DFT results

formula & space group & method & heat of formation [eV atom⁻¹] \\
\hline
monoclinic RaPdI₄ & P2₁/c & r2SCAN+rVV10 & -1.11 \\